{"compound": "AlB2P3", "space_group": "Cmc21", "system": "mercury substituting for aluminum (Hg_Al), substitution level 1/12", "method": "PBE", "unit cell dimension a [Å]": 10.31, "unit-cell parameter b [Å]": 5.970, "cell parameter along the c axis [Å]": 5.628, "⟨d⟩ from the doped site to its 4 NNs [Å]": 2.472, "atomic volume change ΔΩ/Ω_0 [%]": 0.402}
{"compound": "BP", "system": "(10-10) film, about 8 Å thick", "method": "PBEsol", "unit cell dimension a [Å]": 3.180, "unit-cell parameter b [Å]": 5.275, "mean distance to the closest neighbouring atom [Å]": 1.899, "out-of-plane distance between the outermost atoms [Å]": 6.446}
{"compound": "trigonal Te", "space_group": "P3121", "method": "r²SCAN+D3(BJ)", "unit cell dimension a [Å]": 4.492, "cell parameter along the c axis [Å]": 5.924, "ρ [g/cm3]": 6.141, "mean distance to the closest neighbouring atom [Å]": 2.840, "average distance d_avg from Te to the 2 nearest atoms [Å]": 2.840, "expt.": "a = 4.457, c = 5.929 Å (hexagonal (A8), 293 K), density = 6.24 g/cm³ (hexagonal-rhombohedral, 293 K)"}
{"compound": "Al2O3", "space_group": "R-3", "system": "germanium substituting for aluminum (Ge_Al) (site 2 of 3), doped with 6.25% germanium", "method": "PBE", "unit cell dimension a [Å]": 4.871, "cell parameter along the c axis [Å]": 13.87, "⟨d⟩ from the doped site to its 6 NNs [Å]": 2.072, "atomic volume change ΔΩ/Ω_0 [%]": 3.205}
{"compound": "monoclinic CaC2-II", "system": "phosphorus substituting for carbon (P_C), substitution level 1/16", "method": "r2SCAN", "unit cell dimension a [Å]": 6.640, "unit-cell parameter b [Å]": 4.235, "cell parameter along the c axis [Å]": 7.275, "mean separation between the doped site and its nearest neighbour (NN) [Å]": 1.610, "atomic volume change ΔΩ/Ω_0 [%]": 1.589}
{"compound": "In3Al2As2Sb3", "space_group": "Cm", "method": "PBE", "unit cell dimension a [Å]": 7.697, "unit-cell parameter b [Å]": 4.444, "cell parameter along the c axis [Å]": 18.36}
{"compound": "GaAl3P3As", "space_group": "Cm", "method": "PBEsol", "unit cell dimension a [Å]": 6.751, "unit-cell parameter b [Å]": 3.900, "cell parameter along the c axis [Å]": 12.94, "ρ [g/cm3]": 3.153, "mean distance to the closest neighbouring atom [Å]": 2.374, "average distance d_avg from Ga to the 4 nearest atoms [Å]": 2.375}
{"compound": "CoCl2", "system": "nanosheet", "method": "PBE", "unit cell dimension a [Å]": 3.548, "unit-cell parameter b [Å]": 6.152, "mean distance to the closest neighbouring atom [Å]": 2.442, "out-of-plane distance between the outermost atoms [Å]": 2.654, "average distance d_avg from Cl to the 3 nearest atoms [Å]": 2.442}